## a-In–Ga–Zn–O with cation ratio In:Ga:Zn = 1:2:1, O atom (bonded to 1 Ga and 2 Zn; 3.43 Å from the defect) at an O vacancy (charge 0; the missing O was bonded to 1 Ga and 3 Zn; nearest metals Zn at 1.5 Å, Zn at 1.6 Å, Zn at 1.6 Å, Ga at 2.7 Å and In at 3.5 Å)
DFT-r2SCAN results
remark: not checked against measurements; a learned potential made the glass; with the core hole its sign may differ
initial-state ΔBE(O 1s) vs. the O mean in the defect-free film: -0.67 eV
initial-state contribution to the O 1s binding energy shift, referenced to the same atom with no defect present: -0.04 eV

## amorphous InGaZnO4, O atom (bonded to 2 In, 1 Ga and 1 Zn; 3.39 Å from the defect) (the lower in shift of 2 such) at an O vacancy (charge 0; the missing O was bonded to 1 In, 1 Ga and 2 Zn; nearest metals In at 1.7 Å, Zn at 1.9 Å, Zn at 2.1 Å, Ga at 2.6 Å and In at 3.3 Å)
DFT-r2SCAN results
remark: not checked against measurements; a learned potential made the glass; with the core hole its sign may differ
initial-state ΔBE(O 1s) vs. the O mean in the defect-free film: -0.30 eV
initial-state contribution to the O 1s binding energy shift, referenced to the same atom with no defect present: -0.12 eV

## a-In–Ga–Zn–O with cation ratio In:Ga:Zn = 4:2:3, O atom (bonded to 2 In, 1 Ga and 1 Zn; 3.61 Å from the defect) at interstitial H (charge +1; as a hydroxyl; nearest metals Zn at 2.4 Å, In at 2.4 Å, In at 2.7 Å, In at 2.8 Å and In at 3.0 Å)
DFT-r2SCAN results
remark: not checked against measurements; a learned potential made the glass; without the cell's charged background, about 0.2 eV higher per unit of positive charge; with the core hole its sign may differ
initial-state ΔBE(O 1s) vs. the O mean in the defect-free film: 0.51 eV
initial-state contribution to the O 1s binding energy shift, referenced to the same atom with no defect present: 0.23 eV

## a-In–Ga–Zn–O with cation ratio In:Ga:Zn = 2:3:1, O atom (bonded to 1 In and 2 Ga; 2.37 Å from the defect) at an O vacancy (charge +2; the missing O was bonded to 1 In and 2 Ga; nearest metals In at 2.1 Å, Ga at 2.3 Å, Ga at 2.5 Å, Ga at 2.6 Å and Ga at 3.5 Å)
DFT-r2SCAN results
remark: not checked against measurements; a learned potential made the glass; without the cell's charged background, about 0.2 eV higher per unit of positive charge; with the core hole its sign may differ
initial-state ΔBE(O 1s) vs. the O mean in the defect-free film: 0.13 eV
initial-state contribution to the O 1s binding energy shift, referenced to the same atom with no defect present: 0.07 eV